DFT results

Crystal  System  Method  Remark  Fermi level above the 4H-SiC VBM at which charge states +4 and +3 have equal formation energy [eV]
Si vacancy with added 2 H near the interface of SiO2 on the polar faces of 4H-SiC  0.7 Å deep in 4H-SiC, interface 1, Si-face (0001) 4H-SiC/SiO2  TASK  one site in one model; one charge is only metastable; the passivant doesn't stay bonded at the defect; the defect moves or rebonds away from this site; includes a wider rearrangement of the stack; its depth differs with its charge; the same calculation in HSE06 missed its lab check  -0.06